DFT results

Compound; System; Theory; Result
substitutional O on the Si site 2.3 Å below the Mo/Si-terminated (110) surface of tetragonal MoSi₂; -; rev-vdW-DF2; "height of O above the clean surface's top atoms -1.95 Å; displacement of O from the lattice site 0.52 Å; distance from O to the nearest Mo 2.05 Å; distance from O to the nearest Si 2.37 Å; Bader charge of O -1.02 e; largest displacement of a host atom 0.26 Å"
O_Si in δ-Ni₂Si(100) (Ni termination, depth 3.1 Å); oxygen atom shifts off its nominal site on relaxing, crystal axes b < a < c; rev-vdW-DF2; "height of O above the clean surface's top atoms -1.97 Å; displacement of O from the lattice site 1.91 Å; distance from O to the nearest Si 1.79 Å; distance from O to the nearest Ni 1.92 Å; Bader charge of O -1.22 e; largest displacement of a host atom 0.25 Å"
O_Si in the topmost plane of tetragonal WSi₂(112) (Si termination); off-site relaxation of O; rev-vdW-DF2; "height of O above the clean surface's top atoms 0.31 Å; displacement of O from the lattice site 1.91 Å; distance from O to the nearest Si 1.65 Å; distance from O to the nearest W 2.03 Å; Bader charge of O -1.33 e; largest displacement of a host atom 0.31 Å"
O/Ru(0001) penetration TS; oxygen coverage 1.7 nm⁻², connecting the most favorable sites at most 2.15 Å and 2.15–4.3 Å beneath the surface; rev-vdW-DF2; "height of O above the clean surface's top atoms -2.00 Å; distance from O to the nearest Ru 1.85 Å; Bader charge of O -0.92 e"